Q: What does r2SCAN give for GeSi7C8 (space group P3m1) (-1.5% strain applied along the [0001] axis)?
A: The harmonic mean of the directional hole effective masses is 0.631 m₀.

Task: estimate the PBEsol result for TiHfCN (space group R3m) (+3% strain applied along the [0001] axis).
Answer: V/N 10.9 A^3/atom

Task: estimate the HSE06@PBE result for CaMgCd2Cl8 (space group P2/m) (+3.38% shear strain between [010] and [100]).
Answer: calculated band gap 5.12 eV

Task: estimate the WC result for zinc-blende ZnTe (+3.6% biaxial strain parallel to (001)).
Answer: calculated band gap 0.64 eV
In experiments on unstrained ZnTe (cubic, F-43m), the band gap is 2.25 eV (300 K).